Task: estimate the RPBE on r2SCAN geometries result for an extra In atom in amorphous Ni55W45 (relaxed from the largest voids, mean over sites) (remark: not checked against measurements; a learned potential made the glass; other atoms move most in some hops; some hops end in hardly any well).
Answer: solution energy at the saddle point of the lowest-barrier hop, relative to bulk In 2.93 eV

Q: What does HSE06 ΔSCF on r2SCAN geometries give for an In atom (with a share of the trapped electrons; neighbours O at 2.11, 2.12, 2.17 and 2.17 Å; nearest metal In at 2.94 Å; 1.87 Å from the defect) at an O vacancy (charge 0; the missing O was bonded to 2 In and 1 Ga; nearest metals In at 1.3 Å, In at 1.9 Å, Ga at 2.6 Å, Zn at 3.1 Å and In at 3.9 Å) in a-In–Ga–Zn–O with cation ratio In:Ga:Zn = 4:1:1 (remark: not checked against measurements; a learned potential made the glass)?
A: The In 3d XPS binding energy shift vs. the mean over In atoms in the defect-free film is -0.43 eV.

Task: estimate the RPBE//rev-vdW-DF2 result for the reaction SiCl4* → SiCl3* + Cl* on Ru/Si-terminated CsCl-type RuSi(110) precovered with 14.4 Si per nm² (0.97 nm² cell) (remark: DFT didn't follow the whole path).
Answer: transition-state energy referenced to the vapor-phase reactant 1.36 eV

Q: What does HSE06 give for a S_N-C_N pair in AlN (aluminium nitride) (in its lowest form at each charge) (remark: not checked against measurements)?
A: The lowest of the three principal elastic dipole components, charge +1, Fermi level pinned to the VBM (positive = lattice dilation) is 16.2 eV, the middle eigenvalue of the elastic dipole tensor, charge state +1, EF at the valence band maximum (positive for lattice expansion) is 20.1 eV and the P1 in the +1 charge state for EF = Ev (elastic dipole principal values ordered P1 ≥ P2 ≥ P3, positive for dilatation of the crystal) is 24.8 eV.

Task: estimate the r2SCAN+rVV10 result for one Rh adatom at the A step of Re(0001), the step with a square microfacet.
Answer: energy at the lower step edge relative to the terrace -1.240 eV

Q: What does r2SCAN give for GeTe (space group R3m) (polar rhombohedral structure, in biaxial tension in (11-20), equal strains in the plane, free along its normal)?
A: The small-strain biaxial modulus is 71 GPa.

Task: estimate the PBEsol on HSE06 geometries result for a Va_O-Al_Hf pair in HfO2 (hafnium(IV) oxide) (space group Pca2_1, #29) (charge +2, spin 1/2, on the O site with 4 Hf at a mean 2.18 Å, about C1 symmetry, nucleus: Hf with 7 O at 2.01 to 2.32 Å, 2.32 Å from the atom with the most spin) (remark: the electron may be partly the host's own).
Answer: atomic spin population (Voronoi partitioning) -0.005 electrons

Q: What does optB86b-vdW on r2SCAN geometries give for Ag migration by the vacancy mechanism in ZrC (space group Fm-3m) (on Zr's site, paired with a vacancy of Zr, rich limits set by the pure elements or spontaneous vacancies, ignoring other compounds) (remark: the same calculation in r2SCAN missed its lab check; a lower resting form isn't counted; an upper bound; a lower path may be missing; diffusion in real samples may be far faster)?
A: The Ea for diffusion, equilibrium cv, Zr-rich is 8.78 eV and the Ea for diffusion, equilibrium cv, C-rich is 7.59 eV.

Task: estimate the binary-encounter-Bethe (BEB) theory on G0W0 levels//ωB97X-D3(BJ) result for gaseous LaCl3(py) (name: trichloro(pyridine)lanthanum) (remark: not checked against measurements).
Answer: σ_ion (total, electron impact, 12 eV) 1.20 Å², σ_ion (total, electron impact, 15 eV) 5.34 Å², σ_ion (total, electron impact, 20 eV) 11.7 Å², σ_ion (total, electron impact, 30 eV) 20.5 Å², σ_ion (total, electron impact, 50 eV) 27.5 Å² and σ_ion (total, electron impact, 70 eV) 28.7 Å²

Q: What does HSE06 on r2SCAN+rVV10 geometries give for wurtzite Al0.67Sc0.33N alloyed with Si at 8.33% of the metal sites and C at 8.33% of the non-metal sites (stress-free, one quasi-random Al28Sc16Si4C4N44 cell, uniform polarization reversal through the layered hexagonal structure)?
A: The calculated band gap (at the transition state) is 2.4 eV.

Q: What does r2SCAN on HSE06 geometries give for a N_O-Hf_Al pair in α-aluminum(III) oxide (charge +1, spin 1/2, about C1 symmetry, nucleus: O with 4 Al at 1.87 to 2.01 Å, 2.73 Å from the atom with the most spin)?
A: The ¹⁷O quadrupole coupling constant is 2.15 MHz and the atomic spin population (Voronoi partitioning) is 0.021 electrons.

Task: estimate the r2SCAN+rVV10 result for the etch step F2(g) → F (on a further Ge) + F (on a further H), with the surface's Ge-Ge and Ge-H parted, which frees HF, with the surface's Ge-Ge formed (the first reaction of F2 near the Ge-Ge back bond of (*Ge)(*GeH)GeF2; once the site has reacted with 1 HF) on Ge(110):H (1 H per top Ge) (1.36 nm² cell) (remark: the saddle may be that of another motion).
Answer: ZPE correction to the activation energy from the adsorbed state -0.01 eV and ΔE_ZPE of the transition state vs. separated reactants 0.00 eV

Q: What does r2SCAN give for a Va_N-C_Si pair in beta-trisilicon tetranitride (on the N site with 3 Si neighbours at a mean 1.73 Å, net spin 0 μB at charge +1 and 1 μB at charge 0) (remark: such values missed their lab check)?
A: The ΔE_rel at q = +1, initial geometry q = 0 is 1.14 eV, the Huang–Rhys factor S for relaxation in charge state +1 from the geometry of charge state 0 is 13, the accepting-mode phonon energy ħΩ for charge state +1, along the +1/0 configuration coordinate is 82 meV, the ΔE_rel at q = 0, initial geometry q = +1 is 0.84 eV, the Huang–Rhys factor S for relaxation in charge state 0 from the geometry of charge state +1 is 10 and the accepting-mode phonon energy ħΩ for charge state 0, along the +1/0 configuration coordinate is 73 meV.

Task: estimate the HSE06 ΔSCF result for an O atom (bonded to 1 H at 0.96 Å, 1 Zn at 2.00 Å and 1 In at 2.29 Å; bonded to the added H; 6.0 Å into the amorphous InGaZn4O7 from the interface) at Sn on Zn's site with added H (charge +3; 6.2 Å into the amorphous InGaZn4O7 from the interface) in a stack of amorphous Al2O3 on an amorphous InGaZn4O7 substrate (remark: atoms' shifts narrowly missed their lab check; one small model of the interface; includes a wider rearrangement of the stack).
Answer: ΔEB(O 1s) relative to the same atom in the defect-free system 3.06 eV

Q: What does harmonic transition-state theory on r2SCAN+rVV10//rev-vdW-DF2 give for the reaction Ru(cyclo[C(C(CH3)2)CHCHC(CH3)CHCH])* → Ru* + cyclo[C(C(CH3)2)CHCHC(CH3)CHCH]* on Ru(0001) (remark: the same calculation in rev-vdW-DF2 missed its lab check on barriers; an adsorbate's ring lies on the surface, and has nearly left its metal; the barrier may be too low, as DFT didn't follow the whole path)?
A: The 200 °C forward rate constant, log10(k/s⁻¹) is 7.2, the 300 °C forward rate constant, log10(k/s⁻¹) is 8.0 and the 400 °C forward rate constant, log10(k/s⁻¹) is 8.5.

Q: What does PBE0-D3(BJ)//ωB97X-D3(BJ) give for the gas-phase dissociative electron attachment e⁻ + Sc(NH2)(OEt)2 → Sc(NH2)(OEt)⁻ + OEt (remark: not checked against measurements; a structure keeps a stray imaginary mode)?
A: The thermochemical onset at 0 K is 4.21 eV.

Task: estimate the PBE0-D3(BJ)/SMD//B3LYP-D4 result for the wet-etch step in which acid hydrolysis with H3O⁺(aq) breaks the B-O bond of B(OH)2-OSi(OH)3 (model cluster for borosilicate glass) (6 further explicit waters, etchant at 1 mol/L, associative path) (remark: this method missed its lab check; the change with temperature is unreliable; probably too high, as the hydronium must stay beside the bond).
Answer: common logarithm of the transition-state theory (TST) rate per bond per second in 1 molar etchant at 80 °C 3.5 and common logarithm of the transition-state theory (TST) rate per bond per second in 1 molar etchant at 160 °C 3.3

Task: estimate the r2SCAN + T-matrix result for Li_i in Si (elemental silicon) (charge +1) (remark: not checked against measurements).
Answer: minimum resonant phonon-scattering frequency, sharp or broad, from the phase shifts δ(ω) 7.0 THz

Q: What does DD-PBE0 on HSE06 geometries give for Au_Si in 3C-carborundum (space group F-43m, #216) (3C polytype, charge +1, spin 1, about C1 symmetry, nucleus: Si with 4 C at 1.87 to 1.88 Å, 1.87 Å from the atom with the most spin) (remark: the ground state is unsure)?
A: The atomic spin population (Voronoi partitioning) is 0.009 electrons.

Task: estimate the transition-state theory on RPBE//r2SCAN+rVV10 result for the etch step (*O)3Si(OH) + HF(g) → (*O)3SiF + H2O(g) (HF replacing OH) on amorphous SiO2 surface with 1.4 free OH/nm² (at the Si that starts bonded to O at 1.62, O at 1.64, O at 1.64 and O at 1.66 Å, whose 1.62 Å bond breaks, 1.45 nm² cell) (remark: r2SCAN+rVV10 missed its lab check on barriers; one patch of a glass that a learned potential made; one site of one small amorphous model; other bonds change too; the surface is metastable, as it has a lower form).
Answer: log10 of the forward rate constant (s⁻¹) at 25 °C, starting from the adsorbed reactant -8.9

Task: estimate the PBEsol result for a 6-atom Mn cluster on θ-TaN(0001), with a full layer of NH in the places of the next N (remark: an idealized termination; the same calculation in r2SCAN+rVV10 missed its lab check; reactions weren't searched for, so a lower one may exist).
Answer: energy of the surface-bond-breaking configuration relative to the lowest-energy intact configuration -5.71 eV

Q: What does HSE06+D3(BJ)//r2SCAN+rVV10 give for a single Re adatom on bare InP(110) (including any reaction with the surface) (remark: the same calculation in r2SCAN+rVV10 missed its lab check; it reacts with the surface, and a lower structure may well be missing)?
A: The −E_ads, relative to the free atom (positive for stable adsorption) is 3.92 eV.

Q: What does r2SCAN give for a Va_In-F_O pair in cubic diindium trioxide (on the In site with 6 O neighbours at a mean 2.19 Å, net spin 1 μB at charge +1 and 0 μB at charge 0) (remark: one charge is never the lowest (negative U); a lower electronic state was found; the host also self-traps holes; from an extrapolated curve; such barriers missed their lab check, and real ones can be far lower)?
A: The hole capture barrier Eb (classical, CCD, initial charge state q = 0) is 0.00 eV.

Task: estimate the TASK result for an O vacancy near the interface of HfO2/SiO2 on Si(001) (model 2) (1.0 Å into the amorphous SiO2 from interface 1, the upper (001) face of Si against SiO2) (remark: one site in one model; one charge is only metastable; the same calculation in HSE06 missed its lab check).
Answer: E(+2/+1) − EV, with EV of Si -0.03 eV, E(+2/0) − EV, with EV of Si -0.94 eV and E(+1/0) − EV, with EV of Si -1.85 eV